Sn_5/β-Si₃N₄(101̄0) with surface NH₂ and NH densities of 4.5 and 4.5 nm⁻², respectively, best structure from the search, no reaction with the substrate / r²SCAN+rVV10 (remark: this method missed its lab check) / average binding energy per atom of the supported cluster, free-atom reference (positive = bound) 2.79 eV / splitting energy into 3-atom + 2-atom adsorbed clusters 3.03 eV
Ir_6/m-ZrO₂(1̄11) (clean surface), best structure from the search, no reaction with the substrate / HSE06+D3(BJ)//r²SCAN+rVV10 (remark: the same calculation in r2SCAN+rVV10 missed its lab check; the program warned about an electronic state) / average binding energy per atom of the supported cluster, free-atom reference (positive = bound) 4.75 eV
Co_6/m-WO₃(001) (clean surface), best structure from the search, no reaction with the substrate / r²SCAN+rVV10 (remark: this method missed its lab check; an atom lies within the surface) / average binding energy per atom of the supported cluster, free-atom reference (positive = bound) 3.58 eV / splitting energy into 4-atom + 2-atom adsorbed clusters -0.57 eV / splitting energy into 3-atom + 3-atom adsorbed clusters -0.64 eV
Bi_2 on unpassivated Ge(100) p(2×2) (buckled-dimer reconstruction), best structure from the search, no reaction with the substrate / rev-vdW-DF2 (remark: the same calculation in r2SCAN+rVV10 missed its lab check) / average binding energy per atom of the supported cluster, free-atom reference (positive = bound) 3.02 eV